Simulation summary

BiSrRaAt (R3m) by r2SCAN+rVV10 → density-of-states mass of conduction electrons 0.15 mₑ, effective conduction band density of states (300 K) 1.5e+18 cm⁻³, splitting between the lowest and second-lowest conduction bands 1.49 eV, m$_{h}$* 2.0 mₑ, m$_{dh}$* 3.1 mₑ, effective density of states in the valence band at 300 K 1.4e+20 cm⁻³
YNi5Al7 (Imm2) by r²SCAN → bulk modulus B$_{0}$ 141 GPa
InMnCuTe$_{3}$ (Cm) by r2SCAN+rVV10 → calculated dE_g^dir/d ln V -4.02 eV, volume dependence of the magnetic moment, ∂ln m/∂ln V 0.18, bulk modulus B 48.1 GPa
PtY (Cmcm) by r²SCAN → atomic volume 22 Å³/atom
caledonite (Pb$_{5}$Cu$_{2}$(CO$_{3}$)(SO$_{4}$)$_{3}$(OH)$_{6}$) by r2SCAN+rVV10 shifted to the HSE06 gap → photon energy hν at the 1 per micron onset of direct absorption 4.38 eV, calculated onset–gap separation (E$_{onset}$ − E$_{gap}$) 0.03 eV, photon energy hν at the 10 per micron onset of direct absorption 6.89 eV, coefficient of direct absorption for 589 nm light 0.00 per μm, ideal solar cell efficiency for a 0.5 μm thick absorber with direct absorption only 0.0 %
AgPd$_{15}$Fe$_{4}$ (P4/mmm) by r²SCAN → net spin moment 0.9 μB/atom
ScCeRb$_{2}$Se$_{4}$ (P2/m) by r2SCAN+rVV10 → average QTAIM atomic volume of Rb 28.3 Å³, average QTAIM atomic volume of Ce 21.1 Å³, average QTAIM atomic volume of Sc 11.5 Å³, average QTAIM atomic volume of Se 37.9 Å³
CrMnSb2 (P-3m1) by r²SCAN → mean atoms-in-molecules (AIM) charge on Cr 0.74 e, mean atoms-in-molecules (AIM) charge on Mn 0.71 e, mean atoms-in-molecules (AIM) charge on Sb -0.73 e
Rh$_{4}$Sb$_{3}$Te$_{5}$ (R3) by r²SCAN → atomic volume 22 Å³/atom
2H-NbLiS$_{2}$ by r²SCAN → average QTAIM atomic volume of Li 3.4 Å³, average QTAIM atomic volume of Nb 13.5 Å³, average QTAIM atomic volume of S 23.2 Å³
RbH$_{3}$As$_{4}$O$_{12}$ (P1) by HSE06 → calculated minimum vertical gap between the valence and conduction bands 5.19 eV, bandgap calculated with spin–orbit coupling (SOC) 5.16 eV
AgSr (Cmcm) by r²SCAN → reflectance at 450 nm 61 %, reflectance at 550 nm 59 %, reflectance at 633 nm 65 %, reflectance at 650 nm 65 %
C$_{12}$H$_{17}$N$_{3}$O$_{2}$S (Pc) by r2SCAN+rVV10 shifted to the HSE06 gap → n(0) 1.74, ion-clamped dielectric constant 3.03, n(589 nm) 1.78, long-wavelength birefringence 0.071, birefringence value (Δn) at λ = 589 nm 0.075, constringence 22
ZnCo$_{5}$Zr$_{2}$B$_{2}$ (P4/mbm) by r²SCAN → number of 4d electrons per zirconium atom in filled states 3.2, zirconium 4d band centre (filled states only, Fermi level at zero) -3.15 eV, number of 3d electrons per cobalt atom in filled states 7.9, cobalt 3d band centre (filled states only, Fermi level at zero) -2.35 eV, number of 3d electrons per zinc atom in filled states 9.9, zinc 3d band centre (filled states only, Fermi level at zero) -7.16 eV
Sc2Rh2O7 (Fd-3m) by r²SCAN → T$_{C}$ 209 K, magnetic transition temperature (MFA) 327 K, Curie–Weiss temperature 327 K, energy span of the magnon dispersion 229 meV
Rb3Cu2HgF9 (C2) by r2SCAN+U → mean atoms-in-molecules (AIM) charge on Rb 0.91 e, mean atoms-in-molecules (AIM) charge on Cu 1.43 e, mean atoms-in-molecules (AIM) charge on Hg 1.31 e, mean atoms-in-molecules (AIM) charge on F -0.77 e
Al$_{9}$Ni$_{3}$Si (P6$_{3}$/mmc) by r²SCAN → unscreened plasma frequency 4.68 eV, square root of the mean-square Fermi velocity 5.75 ×10⁵ m/s, bulk resistivity × electron mean free path 13.7 ×10⁻¹⁶ Ω m², lowest Drude plasma frequency 4.27 eV, highest plasma frequency ω$_{p}$ in any direction 4.87 eV, ρλ product along the best axis 12.8 ×10⁻¹⁶ Ω m²
HoCaNaH$_{6}$ (P-6) by r²SCAN → electron effective mass m* 1.00 mₑ
MgLa$_{3}$N (Pm-3m) by r2SCAN+rVV10 → unscreened plasma frequency 4.25 eV, square root of the mean-square Fermi velocity 4.75 ×10⁵ m/s, bulk resistivity × electron mean free path 13.4 ×10⁻¹⁶ Ω m²
K2LiCuH4 (Fddd) by r2SCAN shifted to the HSE06 gap → n(0) 1.80, ion-clamped dielectric constant 3.23, n(589 nm) 1.88, long-wavelength birefringence 0.101, birefringence value (Δn) at λ = 589 nm 0.140, constringence 13
ZnSrOTe (Pnma) by r²SCAN → energy separation between the two highest valence bands 0.07 eV
Mn$_{9}$NbTa$_{2}$ (P1) by r²SCAN → mean atoms-in-molecules (AIM) charge on Ta 0.66 e, mean atoms-in-molecules (AIM) charge on Nb 0.71 e, mean atoms-in-molecules (AIM) charge on Mn -0.23 e
Cs$_{6}$HBr$_{5}$ (C2/m) by r2SCAN+rVV10 → average QTAIM atomic volume of Cs 41.7 Å³, average QTAIM atomic volume of H 26.0 Å³, average QTAIM atomic volume of Br 48.0 Å³
AlInZrSc (P4mm) by r²SCAN → minimum Zr–Al interatomic distance 2.98 Å, minimum Sc–Al interatomic distance 2.99 Å, In–In nearest-neighbor distance 3.07 Å
AgSb$_{3}$ (R-3m) by r2SCAN+rVV10 → minimum Ag–Sb interatomic distance 2.87 Å, Sb–Sb nearest-neighbor distance 3.05 Å
OsAmSr$_{2}$O$_{6}$ (P2$_{1}$/c) by r²SCAN → formation energy from the elements -2.6 eV per atom
MnNdPO (P4/nmm) by r²SCAN → minimum Nd–O interatomic distance 2.33 Å, minimum Mn–P interatomic distance 2.43 Å
ZnBaCs$_{2}$F$_{6}$ (Fm-3m) by r²SCAN → calculated minimum vertical gap between the valence and conduction bands 6.51 eV
RuCu$_{2}$NaCl$_{8}$ (P-1) by r2SCAN+rVV10 → E above hull 44 meV atom⁻¹, energy of cohesion 3.21 eV per atom, D$_{calc}$ 3.35 g/cc
calcium metaborate (Cc) by r²SCAN → zz component of the Ca electric-field-gradient tensor in its principal axis system -2.85 ×10²¹ V/m², quadrupole asymmetry parameter for calcium 0.59, magnitude of C$_{Q}$(Ca) 2.81 MHz, frequency of the uppermost Ca NQR line 0.580 MHz
MoNbTi$_{2}$ (F-43m) by r²SCAN → unscreened plasma frequency 6.15 eV, square root of the mean-square Fermi velocity 4.92 ×10⁵ m/s, bulk resistivity × electron mean free path 6.79 ×10⁻¹⁶ Ω m², degree of spin polarization of the current 31 %
PdCdF$_{4}$ (I4/mcm) by r²SCAN → in-plane (ab) electron effective mass 8.1 mₑ, electron effective mass along c 1.2 mₑ